First-principles data

Crystal & Symmetry & System & Functional & Result \\
\hline
Mn3AgZn4 & Cmmm, No. 65 & - & DFT-LDA & DOS within ~0.2 eV of E_F 0.734 states/eV per atom; spin polarization P close to the Fermi level -44.21 %; maximum site-projected spin moment 2.735 μB \\
Al2PSb & R3m & -1% uniaxial strain along [0001] & GGA-PBE & average lateral strain 0.216 % \\
BaSnO2 & P4mm, No. 99 & - & rev-vdW-DF2 & electron band mass 0.42 mₑ \\
ordered SnS1.75Te0.25 & R3m, No. 160 & +2% equibiaxial strain in (0001), other strain components zero & SevenNet-l3i5 (machine-learned potential) & E_strain 4.193 meV/atom; half-trace of the in-plane stress tensor (compression negative) 1.243 GPa \\